{"formula": "Cu2GaScO4", "sg": "P-3m1", "case": "Si incorporated on the Ga sublattice, on 1 of 4 sublattice sites", "xc": "DFT-PBEsol", "a-axis length [angstrom]": 3.087, "lattice parameter c [angstrom]": 11.41, "average distance from the impurity site to the 6 nearest atoms [angstrom]": 1.859, "relative change in mean atomic volume [%]": -0.215}
{"formula": "GeSiO3", "case": "isolated sheet", "xc": "rVV10", "electron affinity χ [eV]": 1.77}
{"formula": "LuNiP", "sg": "F-43m", "xc": "DFT (LDA)", "remark": "doubtful: it includes the strain energy of another functional's geometry", "E_f [eV/atom]": -1.04}
{"formula": "TaSiC2", "sg": "P3m1", "xc": "DFT-PBE", "mean density of states in a window of roughly ±0.4 eV centred on EF [states/eV per atom]": 0.308}
{"formula": "Ga3As2Sb", "sg": "Cc", "xc": "DFT-PBEsol", "E_f [eV/atom]": -0.23}
{"formula": "GaAl4As5", "sg": "R3m", "xc": "MACE-MPA-0 (machine-learned potential)", "E_f [eV/atom]": -0.46}
{"formula": "TiCo7Al6", "sg": "P4/mmm", "case": "Ge incorporated on the Al sublattice (next to 8 Co), with 8.33% germanium", "xc": "DFT-PBE", "mean density of states in a window of roughly ±0.4 eV centred on EF [states/eV per atom]": 0.560, "spin polarization ratio near the Fermi energy [%]": 13.16, "M_tot per cell [μB]": 2.267, "highest spin moment of any atom [μB]": 0.386}
{"formula": "K2Cd2O3", "sg": "P21/c", "xc": "DFT-PBE", "remark": "doubtful: it includes the strain energy of another functional's geometry", "E_f [eV/atom]": -1.11}
{"formula": "Ti3CN2", "sg": "P-3m1", "xc": "DFT-r2SCAN", "mean density of states in a window of roughly ±0.4 eV centred on EF [states/eV per atom]": 0.364}
{"formula": "Sb4Se3Te3", "sg": "C2/m", "case": "isolated sheet, layer count 1", "xc": "PBE+D3(BJ)", "average nearest-neighbor distance [angstrom]": 2.888, "thickness d from the bottommost to the topmost atom [angstrom]": 7.259, "a-axis length [angstrom]": 4.125, "unit cell dimension b [angstrom]": 7.138}
{"formula": "Fe4Sb3AsS4", "sg": "P1", "xc": "DFT-r2SCAN", "remark": "doubtful: it includes the strain energy of another functional's geometry", "E_f [eV/atom]": -0.27}
{"formula": "SiO2", "sg": "I-4", "case": "(110) slab, 18.8 Å slab", "xc": "PBE0@PBE", "ionisation energy [eV]": 9.92, "measured": "SiO2 (amorphous): ionisation energy 9.4 eV"}
{"formula": "ZnN4H8Br2", "sg": "C2/m", "case": "neutral N-on-Br antisite defect, 30 atoms per supercell", "xc": "DFT-r2SCAN", "average outward displacement of the defect's nearest neighbors [angstrom]": 0.307, "maximum displacement of a host atom from its unrelaxed position [angstrom]": 0.911}
{"formula": "W2Ga5", "case": "(100)-oriented film, thickness of about 14 Å, with substitution of the outermost Ga by Ge", "xc": "r²SCAN+rVV10", "mean density of states in a window of roughly ±0.2 eV centred on EF [states/eV per atom]": 0.480}
{"formula": "TaNbMn4", "sg": "F-43m", "xc": "optB88-vdW", "mean density of states in a window of roughly ±0.4 eV centred on EF [states/eV per atom]": 1.437, "spin polarization ratio near the Fermi energy [%]": 2.33, "highest spin moment of any atom [μB]": 0.346}
{"formula": "tetragonal LaC2", "sg": "I4/mmm", "case": "(110) surface, 5.5 Å film", "xc": "DFT-PBEsol", "mean density of states in a window of roughly ±0.2 eV centred on EF [states/eV per atom]": 0.297}
{"formula": "Pt2Ni6GeSi3", "sg": "Pm", "xc": "DFT-r2SCAN", "remark": "doubtful: the average over energy may be far from the value at the Fermi level itself, and can even change the other way", "mean density of states in a window of roughly ±0.4 eV centred on EF [states/eV per atom]": 0.360}
{"formula": "Rh", "case": "(001)-oriented film, thickness of about 12 Å, with substitution of the outermost Rh by Co", "xc": "DFT-PBE", "average nearest-neighbor distance [angstrom]": 2.578, "thickness d from the bottommost to the topmost atom [angstrom]": 9.124, "substituent–host nearest-neighbor distance in the film [angstrom]": 2.524}
{"formula": "HfZrO4", "sg": "Pc", "case": "(010) slab, 15.7 Å slab", "xc": "DFT-HSE06", "electron affinity χ [eV]": 3.03}
{"formula": "In2Al4As3P3", "sg": "P3m1", "xc": "DFT-PBE", "remark": "doubtful: it includes the strain energy of another functional's geometry", "ΔH_mix relative to InAl2As3 (P3m1) and InAl2P3 (P3m1) [meV/atom]": 16.39}
{"formula": "C54 TiGe2", "sg": "Fddd", "case": "(100) surface, 5.0 Å film", "xc": "DFT-PBEsol", "γ_surf [J/m2]": 1.65}
{"formula": "InAl2P2As", "sg": "P3m1", "xc": "DFT-PBEsol", "effective mass of electrons [m0]": 0.34}
{"formula": "Hf3VO8", "sg": "Cm", "xc": "DFT-PBE", "mean atomic volume [Å³ per atom]": 14.0}
{"formula": "Sb", "case": "(10-11) film, about 11 Å thick", "xc": "DFT-PBE", "remark": "doubtful: a label or description may not fit the structure that was computed", "mean density of states in a window of roughly ±0.2 eV centred on EF [states/eV per atom]": 0.154}